{"formula": "Ge (Fd-3m) with Mg on 0.781% of the Ge sites (3.4×10²⁰ cm⁻³)", "case": "periodic array of neutral dopants, at the undoped r2SCAN lattice, no spin-orbit coupling, conduction band edge taken at L", "xc": "LAK on r2SCAN geometries", "remark": "not checked against measurements", "energy separation of the Γ valley from the lowest conduction band minimum in the undoped crystal [eV]": 0.032, "shift of the Γ-point conduction band valley relative to E_C after doping [eV]": -0.004, "Δ-valley energy at 0.81 Γ–X relative to the CBM (undoped) [eV]": 0.300, "(E_Δ − E_c)_doped − (E_Δ − E_c)_undoped for the conduction valley at k = 0.81 ΓX [eV]": -0.002}
{"formula": "heavily beryllium-doped germanium (Fd-3m, 3.12% of sites substituted, 1.4×10²¹ cm⁻³)", "case": "periodic array of neutral dopants, at the undoped r2SCAN lattice, no spin-orbit coupling, conduction band edge taken at L", "xc": "HSE06 on r2SCAN geometries", "remark": "not checked against measurements", "energy separation of the Γ valley from the lowest conduction band minimum in the undoped crystal [eV]": -0.047, "shift of the Γ-point conduction band valley relative to E_C after doping [eV]": 0.098, "Δ-valley energy at 0.81 Γ–X relative to the CBM (undoped) [eV]": 0.323, "(E_Δ − E_c)_doped − (E_Δ − E_c)_undoped for the conduction valley at k = 0.81 ΓX [eV]": -0.049}
{"formula": "Cd-substituted GaAlAs2 (P-4m2, 6.25% of Al atoms replaced, dopant density 6.8×10²⁰ cm⁻³)", "case": "ordered alloy, periodic array of neutral dopants, at the undoped r2SCAN lattice, no spin-orbit coupling", "xc": "LAK on r2SCAN geometries", "remark": "not checked against measurements", "energy separation of the Γ valley from the lowest conduction band minimum in the undoped crystal [eV]": 0.143, "shift of the Γ-point conduction band valley relative to E_C after doping [eV]": -0.010, "energy of the conduction valley at 0.94 along Γ→M above the CBM, undoped host [eV]": 0.248, "variation with doping of E_c − E_CBM for the valley at 0.94 of the way from Γ to M [eV]": 0.034}
{"formula": "GaAlAs2 (P-4m2) with Si on 12.5% of the Al sites (1.4×10²¹ cm⁻³)", "case": "ordered alloy, periodic array of neutral dopants, at the undoped r2SCAN lattice, no spin-orbit coupling", "xc": "TASK on r2SCAN geometries", "remark": "not checked against measurements", "energy separation of the Γ valley from the lowest conduction band minimum in the undoped crystal [eV]": 0.159, "shift of the Γ-point conduction band valley relative to E_C after doping [eV]": -0.013, "energy of the conduction valley at 0.94 along Γ→M above the CBM, undoped host [eV]": 0.352, "variation with doping of E_c − E_CBM for the valley at 0.94 of the way from Γ to M [eV]": -0.024}
{"formula": "crystalline germanium (Fd-3m) with 3.4×10²⁰ cm⁻³ of vanadium impurities occupying 0.781% of the lattice sites", "case": "periodic array of neutral dopants, at the undoped r2SCAN lattice, no spin-orbit coupling, conduction band edge taken at L", "xc": "LAK on r2SCAN geometries", "remark": "not checked against measurements", "energy separation of the Γ valley from the lowest conduction band minimum in the undoped crystal [eV]": 0.032, "shift of the Γ-point conduction band valley relative to E_C after doping [eV]": -0.002, "Δ-valley energy at 0.81 Γ–X relative to the CBM (undoped) [eV]": 0.300}